When a neutral N vacancy (Vac(N)) (site 3 of 4) in W3V3N4 (P4mm) (40-atom simulation cell) is calculated with rev-vdW-DF2, the mean density of states in a window of roughly ±0.4 eV centred on EF is 0.517 states/eV per atom.
We ran PBEsol+D3(BJ) on the (11-20) BeSrAsH surface (P3m1) (thickness t = 9.9 Å) and found that its calculated smallest valence-to-conduction band gap at the same k-point is 1.694 eV.
We ran DFT-r2SCAN on the (11-20) Cu2AgPt surface (R-3m) (thickness t = 6.8 Å) and found that its mean distance to the closest neighbouring atom is 2.570 Å, its film thickness (nucleus to nucleus) is 5.697 Å and its shortest interatomic distance is 2.454 Å.
When the (10-10) MoTa5 surface (P-3m1) (thickness t = 15.9 Å) is calculated with DFT-r2SCAN, the mean distance to the closest neighbouring atom is 2.766 Å, the film thickness (nucleus to nucleus) is 14.52 Å and the shortest interatomic distance is 2.637 Å.
When La3YSc2O6 (C2/m) is calculated with DFT-r2SCAN, the cell volume per atom is 20.0 Å^3/atom.
We ran PET-OMat-S (machine-learned potential) on Zn6Pd5 (C2/m) and found that its compression modulus is 114 GPa.
We ran r2SCANh on Ba6SiGeO2 (I-42m) and found that its calculated band gap is 0.53 eV.
When a substitutional In impurity at the W site (In(W)) in WO3 (P-42_1m) (1 in every 8 substituted) is calculated with DD-RSH-CAM (remark: doubtful), the calculated max. energy gap near EF is 2.284 eV. In experiments on undoped WO3 (P21/c), the band gap is 2.7 eV (indirect).
When the (11-20) surface of NaTl2CrCl6 (P-3m1) (10.3 Å film) is calculated with r2SCAN+rVV10, the maximum local spin moment is 2.818 μ_B.
We ran DFT-HSE06 on the (100) AuScBa surface (P4/nmm) (thickness t = 12.0 Å) (remark: doubtful: it includes the strain energy of another functional's geometry) and found that its γ_surf is 0.67 J/m^2.
When Sc2Zn2O5 (P-3m1) is calculated with optPBE-vdW (remark: doubtful: it includes the strain energy of another functional's geometry), the formation energy per atom is -2.64 eV atom⁻¹.
We ran SOGGA on MoV2Se6 (P-1) and found that its mean density of states in a window of roughly ±0.4 eV centred on EF is 0.462 states/eV per atom.